| crystal | case | functional | remark | result |
|---|---|---|---|---|
| bare, distorted (100) surface of cubic TaN | surface Ta atom (bonded to 5 N, and to Cl and Ta of the adsorbate; 0.5 Å below the adsorbate-free surface's top heavy atom; one of 2 alike) beside intact adsorbed TaCl5, adsorption density 0.65 nm⁻² | RPBE ΔSCF on r2SCAN+rVV10 geometries | its lab check passed, but had no case like this; the thin slab distorts; the surface is metastable, as it has a lower form; the slab is probably too thin, so it may be 0.4 eV off; its calibration, in a metal, may not carry over | Ta 4f7/2 core-level binding energy relative to EF (calibrated against one experimental peak) 23.73 eV |
| uncovered (110) face of tantalum | surface Ta atom (bonded to H and 10 Ta, and to C and O of the adsorbate; 0.1 Å above the adsorbate-free surface's top heavy atom) beside reacted AlMe2(OiPr) (split into C5H12AlO (on Ta) and H (on Ta)), adsorption density 0.81 nm⁻² | PBEsol ΔSCF on r2SCAN+rVV10 geometries | its lab check passed, but had no case like this; other products may be lower | Ta 4f7/2 core-level binding energy relative to EF (calibrated against one experimental peak) 22.30 eV; Ta 4f7/2 binding energy shift relative to the substrate peak 0.74 eV |